Crystal & System & Method & Remark & Eckart tunnelling factor κ at 100 °C for the highest TS & Eckart tunnelling factor κ at 200 °C for the highest TS & Eckart tunnelling factor κ at 300 °C for the highest TS & Eckart tunnelling factor κ at 400 °C for the highest TS \\
\hline
Si(CH3)4 + SiH3N(CH3)2 → Si(CH3)3(N(CH3)2) + SiH3CH3 (ligand exchange, gas phase) & - & ωB97M-V//ωB97X-D3(BJ) & - & 1 & 1 & 1 & 1 \\
vapor-phase ligand metathesis of Ta(C2H5)(CH3)3Cl with Zn(C2H5)2 giving Ta(C2H5)2(CH3)3 and Zn(C2H5)Cl & - & ωB97M-V//ωB97X-D3(BJ) & - & 1 & 1 & 1 & 1 \\
gas-phase reaction Mo(MeCp)(CO)(NO) + Si(CH3)(OSiH3)3 → Mo(Si(OSiH3)3)(MeCp)(CH3)(CO)(NO) & second reactant: a molecular model of a methyl; surface modeled: a low-k organosilicate & ωB97M-V//ωB97X-D3(BJ) & - & 1 & 1 & 1 & 1 \\
the gas-phase oxidative addition Rh(Me-amd)(CO) + CH3CH2I → Rh(Me-amd)(C2H5)I(CO) & Me-amd: N,N'-dimethylacetamidinate & ωB97M-V//ωB97X-D3(BJ) & - & 1 & 1 & 1 & 1 \\
the gas-phase protolysis Co(acac)2 + HI → Co(acac)I + Hacac & Hacac: acetylacetone (enol), acac: acetylacetonate & ωB97M-V//ωB97X-D3(BJ) & - & 1 & 1 & 1 & 1 \\
gas-phase insertion reaction of SiHCl with Sn(CH3)4 giving Sn(SiHClCH3)(CH3)3 & - & ωB97M-V//ωB97X-D3(BJ) & - & 1.1 & 1 & 1 & 1 \\
vapor-phase ligand metathesis of Al(CH3)2Cl with SiH(CH3)3 giving AlH(CH3)2 and SiCl(CH3)3 & - & ωB97M-V//ωB97X-D3(BJ) & - & 1 & 1 & 1 & 1 \\
gas-phase protolysis MoO2(acac)2 + N2H4 → MoO2(NH2NH)(acac) + Hacac & Hacac: acetylacetone (enol), acac: acetylacetonate & ωB97M-V//ωB97X-D3(BJ) & - & 1 & 1 & 1 & 1 \\
gas-phase reaction Ru(cyclo[CHCHCHCHN])(EtCp) + Si(OH)3(Si(OH)3) → Ru(Si(OH)3)(EtCp) + Si(OH)3(cyclo[NCHCHCHCH]) & second reactant: a molecular model of an oxygen vacancy, which is an Si-Si bond; surface modeled: silica & ωB97M-V//ωB97X-D3(BJ) & another of the model's groups binds in the highest saddle, which may lie too low & 1 & 1 & 1 & 1 \\
gas-phase silylation reaction SiBr4 + SiH2Cl2 → SiHCl2SiBr3 + HBr & - & ωB97M-V//ωB97X-D3(BJ) & - & 1.9 & 1.5 & 1.3 & 1.2 \\
the gas-phase protolysis Hf(OH)3I + H2O → Hf(OH)4 + HI & - & ωB97M-V//ωB97X-D3(BJ) & - & 1 & 1 & 1 & 1 \\
gas-phase protolysis NbCp(CO)4 + CH3OH → Nb(CH3O)(CO)4 + CpH & - & ωB97M-V//ωB97X-D3(BJ) & - & 1 & 1 & 1 & 1 \\
the gas-phase protolysis W(NH2)2Cl4 + NH3 → W(NH2)3Cl3 + HCl & - & ωB97M-V//ωB97X-D3(BJ) & - & 1.3 & 1.2 & 1.1 & 1.1 \\
the gas-phase ligand exchange Pt(CH3)2F4 + Al(CH3)3 → Pt(CH3)3F3 + Al(CH3)2F & - & ωB97M-V//ωB97X-D3(BJ) & - & 1 & 1 & 1 & 1 \\
the gas-phase addition W((CH3)3CN)2(N(CH3)2)2 + N2H4 → W((CH3)3CNH)((CH3)3CN)(N(CH3)2)2(NH2NH) & - & ωB97M-V//ωB97X-D3(BJ) & - & 6.1 & 2.8 & 2 & 1.6 \\
PtF6 + CH3SH → Pt(CH3S)F5 + HF (gas-phase protonolysis) & - & ωB97M-V//ωB97X-D3(BJ) & - & 1 & 1 & 1 & 1 \\